Simulation summary

When orthorhombic iron gallium boride FeGaB (Pnma, no. 62) is calculated with r²SCAN, the calculated density is 7.43 g/cm³, the energy above the convex hull of competing phases is 352 meV per atom, the E$_{coh}$ is 4.39 eV/atom and the total density of states (TDOS) at E$_F$ is 0.50 per eV per atom.